* vacancy-ordered double perovskite Rb2SnCl6 in Fm-3m: r²SCAN shear modulus 8 GPa, Young's modulus 20 GPa
* KSrNb2O6F in Immm: r²SCAN shear modulus 41 GPa, Young's modulus 106 GPa
* ZnNiGeO4 in P4122: r2SCAN+U shear modulus 83 GPa, Young's modulus 218 GPa
* SnIn2ZnSb4 in I-42m: r2SCAN+rVV10 shear modulus 24 GPa, Young's modulus 63 GPa
* Zn3CuBa3 in C2/m: r²SCAN shear modulus 6 GPa, Young's modulus 16 GPa
* Ga3Co2Ti3 in P-62m: r²SCAN shear modulus 84 GPa, Young's modulus 212 GPa
* AlBa2LiGe2 in Ibam: r2SCAN+rVV10 shear modulus 24 GPa, Young's modulus 59 GPa
* Y4N3S in R-3m: r²SCAN shear modulus 101 GPa, Young's modulus 246 GPa
* PbZr2Si3 in Pmmn: r²SCAN shear modulus 64 GPa, Young's modulus 160 GPa
* LiNbO3-type SnZnO3: r²SCAN shear modulus 84 GPa, Young's modulus 221 GPa
* 3R-CaGe2: r²SCAN shear modulus 46 GPa, Young's modulus 108 GPa
* SnCu2Te2S in Imm2: r²SCAN shear modulus 24 GPa, Young's modulus 62 GPa
* MnSb2O6 in P321: r2SCAN+U shear modulus 71 GPa, Young's modulus 186 GPa
* ScInS3 in Cmc21: r²SCAN shear modulus 16 GPa, Young's modulus 40 GPa
* CuMg2V2O8 in P21/c: r²SCAN shear modulus 61 GPa, Young's modulus 156 GPa
* Y5Sb4S in I4/m: r2SCAN+rVV10 shear modulus 45 GPa, Young's modulus 110 GPa
* AuTi3 in Cmcm: r²SCAN shear modulus 48 GPa, Young's modulus 128 GPa
* TaSiAs in P4/nmm: r²SCAN shear modulus 109 GPa, Young's modulus 269 GPa
* CdNa2GeO4 in I-4: r²SCAN shear modulus 21 GPa, Young's modulus 58 GPa
* defect chalcopyrite In2ZnSe4: r2SCAN+rVV10 shear modulus 20 GPa, Young's modulus 51 GPa
* Zr7N8 in C2/m: r2SCAN+rVV10 shear modulus 161 GPa, Young's modulus 395 GPa
* L11 AgSbTe2: r2SCAN+rVV10 shear modulus 21 GPa, Young's modulus 56 GPa
* Cd4Pt4K3 in I-43m: r²SCAN shear modulus 12 GPa, Young's modulus 33 GPa
* Re2C in P63/mmc: r²SCAN shear modulus 282 GPa, Young's modulus 693 GPa